Mo_Sc in Sc2SbTe (space group R-3m, rhombohedral) (site fraction 1/14) was studied in LDA (remark: doubtful: it includes the strain energy of another functional's geometry), where its ΔE_sub equals 4.1 eV.

Within PBEsol, Cd_Sn (8-fold site) in Sn4Ga2Mn6Y (space group P6/mmm, hexagonal) (site fraction 1/12) is found to have a ΔE_sub of 1.3 eV.